First-principles data

PdSnF<sub>6</sub> in R-3
functional: r2SCAN meta-GGA
bulk modulus: 27 GPa

Ti<sub>7</sub>TaC<sub>8</sub> in Fm-3m
functional: r2SCAN meta-GGA
density: 6.19 g/cm³
energy above competing phases: -2 meV/atom
cohesive energy: 7.33 eV/atom
states at Fermi level: 0.17 per eV per atom

PdPtSi2 in Pmc21
functional: r2SCAN meta-GGA
net moment: 0.0 μB/atom

Sr<sub>4</sub>Zr<sub>3</sub>Ti<sub>3</sub>O<sub>16</sub> in C2
functional: HSE06 hybrid DFT
theoretical band gap: 3.7 eV

Sr<sub>5</sub>Sn<sub>2</sub>O<sub>9</sub> in P4<sub>2</sub>/mnm
functional: r2SCAN meta-GGA
density: 5.51 g/cm³
energy above competing phases: 22 meV/atom
cohesive energy: 5.23 eV/atom

Ca<sub>3</sub>Pd<sub>15</sub>Bi<sub>2</sub> in P6<sub>3</sub>/mmc
functional: r2SCAN meta-GGA
shear modulus: 38 GPa
Young's modulus: 104 GPa

Ca<sub>2</sub>MgMoO<sub>6</sub> in P2<sub>1</sub>/c
functional: HSE06 hybrid DFT
theoretical band gap: 3.9 eV

Mg<sub>3</sub>Be<sub>4</sub>Te<sub>7</sub> in C2
functional: r2SCAN+rVV10
volume: 27 Å³/atom

Tl<sub>2</sub>Cd<sub>5</sub>Te<sub>8</sub> in I-4m2
functional: r2SCAN+rVV10
shear modulus: 13 GPa
Young's modulus: 34 GPa

FeNi<sub>2</sub>Te in Amm2
functional: r2SCAN meta-GGA
energy of formation: -0.1 eV/atom

Al<sub>15</sub>VTe<sub>8</sub>S<sub>16</sub> in Pc
functional: r2SCAN+rVV10
shear modulus: 22 GPa
Young's modulus: 54 GPa

NdB<sub>3</sub>C<sub>3</sub> in R-3c
functional: r2SCAN meta-GGA
remark: 4f moments left out
net moment: 0.0 μB/atom

DyGe2Ru2 in #139
functional: r2SCAN meta-GGA
volume: 18 Å³/atom

Mg6Sc2O9 in P-31m
functional: r2SCAN meta-GGA
bulk modulus: 152 GPa

Bi<sub>7</sub>SbO<sub>12</sub> in P1
functional: G0W0 with spin-orbit coupling
theoretical band gap: 2.7 eV

DyAlO<sub>3</sub> in Pnma
functional: SCAN
density: 7.84 g/cm³
experimental value: density 7.702 g/cm³ (perovskite, from unit-cell volume)

Pt17Ge9 in Cm
functional: r2SCAN meta-GGA
volume: 16 Å³/atom

Al<sub>2</sub>Ge<sub>2</sub>TeO<sub>10</sub> in P4<sub>2</sub>/mnm
functional: DD-r2SCANH with spin-orbit coupling
theoretical band gap: 5.1 eV

TlErZnS<sub>3</sub> (010) in Cmcm
functional: HSE06, as a correction to r2SCAN+rVV10
remark: 4f levels left out
electron affinity by HSE06: 1.86 eV

Mg<sub>2</sub>Cu<sub>3</sub>Ge in P6<sub>3</sub>/mmc
functional: r2SCAN meta-GGA
volume: 14 Å³/atom

MoTe (12-30) in P6<sub>3</sub>/m
functional: r2SCAN meta-GGA
surface energy: 0.0 J/m2

FeV<sub>3</sub>N<sub>4</sub> (20-23) in P6<sub>3</sub>/mmc
functional: r2SCAN meta-GGA
surface energy: 2.7 J/m2

ZrSn3O8 in Pmn21
functional: r2SCAN meta-GGA
net moment: 0.0 μB/atom

CaMg<sub>7</sub>B<sub>16</sub> in P6/mmm
functional: r2SCAN meta-GGA
shear modulus: 123 GPa
Young's modulus: 289 GPa